DFT results

r²SCAN gives Y3NiCu3 [C2/m] an E_form of -0.3 eV per atom.

r²SCAN predicts that ordered Ba0.5Sr0.5Si [Amm2, No. 38] has an E_form of -0.5 eV per atom.

r²SCAN gives LaPd2Sb2 [I4/mmm, No. 139] an E_form of -0.9 eV per atom.

r²SCAN gives VCuGaAl [Pmmm, No. 47] an E_form of -0.3 eV per atom.